Task: estimate the MS0 result for Ga incorporated on the Ta sublattice (Ga_Ta) in tantalum tetratelluride (TaTe₄) [C2/c, #15] (1 in every 6 substituted) (remark: doubtful: the cell isn't fully relaxed).
Answer: substitution energy 1.9 eV

Task: estimate the DFT-r2SCAN result for S incorporated on the N sublattice (S_N) (next to 3 Hf and 3 Sc) in Sc₅Hf₃N₈ [R-3m, #166] (1 in every 16 substituted).
Answer: substitution energy 2.7 eV